{"formula": "Cd7HgS7Se", "sg": "R3m", "case": "neutral Se-on-S antisite (site 6 of 7), 48-atom cell, from the pure elements", "xc": "HSE", "remark": "doubtful: it includes the strain energy of another functional's geometry", "formation energy [eV]": 0.07}
{"formula": "orthorhombic Ir2Si", "sg": "Pnma", "case": "Si-site Cu, 1/8 substitution", "xc": "r²SCAN", "lattice parameter a [Å]": 5.256, "unit-cell edge length b [Å]": 3.998, "unit-cell edge length c [Å]": 7.663, "⟨d_NN⟩ (dopant site, 7-fold coordination) [Å]": 2.537, "volume change per atom [%]": -0.206}
{"formula": "monoclinic Al2In3P3Sb2", "sg": "Cm", "case": "(010)-oriented surface, thickness t = 6.3 Å", "xc": "r²SCAN", "electron affinity χ [eV]": 4.66}
{"formula": "monoclinic TaSi2C3", "sg": "Cm", "case": "neutral Si monovacancy (site 4 of 4), 36-site supercell, all Δμ = 0 relative to the elemental phases", "xc": "GGA-PBEsol", "remark": "doubtful: the cell isn't fully relaxed", "formation energy [eV]": 3.28}
{"formula": "monoclinic SnGe6Si", "sg": "Cm", "case": "neutral Si monovacancy, 32-site supercell, all Δμ = 0 relative to the elemental phases", "xc": "GGA-PBEsol", "formation energy [eV]": 1.31}
{"formula": "CsScS2", "sg": "R3m", "case": "P substituting for S (site 2 of 2), 1 in 14", "xc": "r2SCAN+rVV10", "net magnetic moment of the simulation cell (spin only) [μ_B]": 1, "largest on-site spin moment [μ_B]": 0.488}
{"formula": "Ta3IrRh2", "sg": "P4/mmm", "case": "(101) surface, 8.3 Å film", "xc": "r²SCAN", "mean nearest-neighbour distance [Å]": 2.679, "film thickness measured between the outermost atomic centers [Å]": 7.118, "shortest interatomic distance d_min [Å]": 2.623}
{"formula": "HfAgZn", "sg": "I4mm", "case": "(100) surface, 7.6 Å film", "xc": "r²SCAN", "DOS near E_F (about ±0.2 eV) [states/eV per atom]": 0.716}